First-principles data

- GaAlNAs [P2221]: r²SCAN calculated bandgap energy 0.00 eV
- GeSi2 [P3m1], As-for-Si substitution (As(Si)) (next to 3 Ge and 1 Si), 1 out of 16: PET-OMat-S (machine-learned potential) energy of substitution 0.26 eV
- Ta2O5(010) slab [Cmmm], slab thickness = 6.6 Å: MACE-MPA-0+D3(BJ) (machine-learned potential) E_surf 0.92 J m⁻²
- HfTiO4 [P2/c]: PBEsol V/N 12.6 A^3/atom